{"formula": "CrIrNi", "case": "(010)-oriented slab, roughly 8 angstroms thick, using the ordered phase's crystallographic axes", "xc": "DFT (r2SCAN)", "work function φ [eV]": 5.24}
{"formula": "AlB2-type vanadium diboride", "sg": "P6/mmm", "case": "neutral nitrogen interstitial defect (N_i), 24 atoms/cell", "xc": "DFT-LDA", "density of states N(E) averaged over approximately EF ± 0.4 eV [states/eV per atom]": 0.412}
{"formula": "AgCu2Al4", "sg": "R-3m", "case": "neutral copper-site vacancy (VCu), 28 atoms/cell", "xc": "DFT (r2SCAN)", "density of states N(E) averaged over approximately EF ± 0.4 eV [states/eV per atom]": 0.287}
{"formula": "HgZn2Se3", "sg": "Cc", "case": "(010) surface, 6.2 Å film", "xc": "hybrid DFT (HSE06)", "surface energy γ [J m⁻²]": 0.29}
{"formula": "VHf2TaC4", "sg": "R-3m", "case": "(11-20) surface, 6.3 Å film", "xc": "hybrid DFT (HSE06)", "remark": "doubtful: it includes the strain energy of another functional's geometry", "surface energy γ [J m⁻²]": 3.42}
{"formula": "Hf2RhAu3", "sg": "P4mm", "xc": "TM", "density of states N(E) averaged over approximately EF ± 0.2 eV [states/eV per atom]": 0.466}
{"formula": "Sr2Cu3O5", "sg": "Cmmm", "case": "(100) slab, 3.9-Å-thick slab", "xc": "DFT (PBEsol)", "surface energy γ [J m⁻²]": 1.05}
{"formula": "Sc2FeAl4Ge2", "sg": "I4/mmm", "xc": "DFT (PBEsol)", "V/N [Å3/atom]": 16.7}
{"formula": "ordered Sb2Se0.5Te2.5", "sg": "R3m", "case": "antimony-site tin (SnSb) (site 2 of 4), 1/16 substitution", "xc": "r²SCAN+D3(BJ)", "substitution energy E_sub [eV]": -0.33}
{"formula": "NbRh8", "sg": "I4/mmm", "case": "(001) slab, 5.7-Å-thick slab", "xc": "DFT (PBEsol)", "surface energy γ [J m⁻²]": 2.91}
{"formula": "AuCu5Sn3Bi3", "sg": "P3m1", "case": "neutral copper-site vacancy (VCu) (site 4 of 5), 36 atoms/cell", "xc": "r²SCAN+SOC", "density of states N(E) averaged over approximately EF ± 0.4 eV [states/eV per atom]": 0.380}
{"formula": "Ag7Al", "sg": "C2/m", "case": "neutral Ag vacancy (next to 12 Ag), 32-atom cell", "xc": "DFT (r2SCAN)", "average outward displacement of the defect's nearest neighbors [Å]": -0.034, "maximum atomic displacement in the host lattice [Å]": 0.063}
{"formula": "FeCo5Pd", "sg": "R3m", "case": "(11-20) slab, 3.8-Å-thick slab", "xc": "EAM (force field)", "surface energy γ [J m⁻²]": 2.09}
{"formula": "Sc3As2Te", "sg": "P63/mmc", "xc": "r²SCAN+D3(BJ)+SOC", "density of states N(E) averaged over approximately EF ± 0.4 eV [states/eV per atom]": 0.299}
{"formula": "Ba2Ag4BiAs3", "sg": "P-4m2", "xc": "r²SCAN+SOC", "remark": "doubtful", "density of states N(E) averaged over approximately EF ± 0.4 eV [states/eV per atom]": 0.267}
{"formula": "Al4GeSiO10", "sg": "Amm2", "xc": "hybrid DFT (HSE06)", "unit cell dimension a [Å]": 9.250, "lattice parameter b [Å]": 3.551, "lattice parameter c [Å]": 9.245}